DFT results

We ran ωB97M-V//ωB97X-D3(BJ) on anion dissociation (OsOCl⁻ → OsO + Cl⁻, gas phase) (remark: not checked against measurements; spin-contaminated; a ground state's spin is unsure; lacks the spin-orbit correction) and found that its ΔE_diss(0 K) is 3.38 eV.
When the gas-phase dissociation Nb(OEt)5⁺ → Nb(OEt)4 + OEt⁺ (rearranged) is calculated with ωB97M-V//ωB97X-D3(BJ) (remark: not checked against measurements), the ΔE_diss(0 K) is 2.08 eV.